{"formula": "tetragonal ZrMn3Pd12", "sg": "P4/mmm", "xc": "PBEsol+DMFT", "largest lasting moment of a d shell in the paramagnet [μB]": 4.160, "largest instantaneous moment of a d shell [μB]": 4.234}